rev-vdW-DF2 gives the band of the antisymmetric C-H stretch of CH3 bonded to N (the lower in wavenumber of 2 such; 5 modes per cell) at the reacting site after the step O-SiMe3* + ZrCp(NMe2)3 → O-Zr(C5H5)(NMe2)2* + SiMe3(NMe2) (earlier: SiMe3(NMe2) binds at O-H and loses NMe2 as HNMe2) on Q³ α-cristobalite SiO<sub>2</sub>(101) surface (4.9 SiOH nm⁻²) (cell area 1.6 nm²) (remark: not checked against measurements; the product may have lower forms) an infrared intensity (per cell, field normal to the surface) of 43 km/mol.
PBEsol gives the band of the symmetric N-H stretch of weakly hydrogen-bonded NH2 bonded to Si (one mode per cell) at the reacting site before the step N-HfCl(NH2)2* + NH3 → N-Hf(NH2)3* + HCl (earlier: HfCl4 binds at N-H and loses Cl as HCl, then NH3 replaces the grafted group's Cl with NH2, releasing HCl (twice)) on β-Si<sub>3</sub>N<sub>4</sub>(0001) with 6.0 NH<sub>2</sub>/nm² and 6.0 NH/nm² (cell area 1.5 nm²) (remark: not checked against measurements) an infrared intensity (per cell, field normal to the surface) of 0.2 km/mol.
PBEsol predicts that the band of the bend of SiH bonded to Ge and two Si (mixed with the bend of SiH bonded to three Si; 3 modes per cell) beside the reacting site before the step SiH2Cl2(g) → SiHCl2* + H* (at two bonded surface atoms (bare Ge and bare Ge)) on Si(110) covered with hydrogen except at the reacting site (cell area 1.3 nm²) (remark: not checked against measurements) has an infrared intensity (per cell, field normal to the surface) of 1.8 km/mol.